formula & symmetry & experiment & functional & result \\
\hline
PbPdIO6 & C2 & - & HSE06 & theoretical least direct gap 2.17 eV \\
FrK$_2$PtO$_2$ & Pnnm, orthorhombic & - & HSE06 & theoretical least direct gap 1.64 eV \\
Si clathrate IV & - & Si (Fd-3m): smallest direct gap 3.38 eV (298 K, approximate, transition at zone centre, electromodulation reflectance) & r2SCAN & theoretical least direct gap 1.28 eV \\
KLuTe$_2$ & R$\bar{3}$m, rhombohedral & - & HSE06 & theoretical least direct gap 3.14 eV; theoretical band gap with spin-orbit coupling 1.65 eV; theoretical least direct gap with spin-orbit coupling 2.75 eV \\
Tl3UBr6 & P21/c & - & r²SCAN+U & theoretical least direct gap 1.95 eV; theoretical band gap with spin-orbit coupling 1.47 eV \\
Ag3OsBr2Cl6 & C2/m & - & HSE06 & theoretical least direct gap 0.63 eV \\
Mg$_4$FeO$_5$ & P$\bar{1}$, triclinic & - & HSE06 & theoretical least direct gap 3.58 eV \\
K$_3$Ag$_2$CoF$_9$ & P$\bar{1}$, triclinic & - & HSE06 & theoretical least direct gap 0.65 eV \\
NH$_4$V$_3$O$_7$ & P$\bar{1}$, triclinic & - & r²SCAN+U+rVV10 & theoretical least direct gap 0.92 eV \\
Re2O7 & P212121 & - & HSE06 & theoretical least direct gap 4.17 eV; theoretical band gap with spin-orbit coupling 4.04 eV; theoretical least direct gap with spin-orbit coupling 4.04 eV \\
AcZnTaO$_5$ & C2/c, monoclinic & - & HSE06 & theoretical least direct gap 5.17 eV; theoretical band gap with spin-orbit coupling 5.08 eV; theoretical least direct gap with spin-orbit coupling 5.08 eV \\
Li2BiPaO6 & R-3 & - & HSE06 & theoretical least direct gap 3.67 eV; theoretical band gap with spin-orbit coupling 3.19 eV; theoretical least direct gap with spin-orbit coupling 3.63 eV \\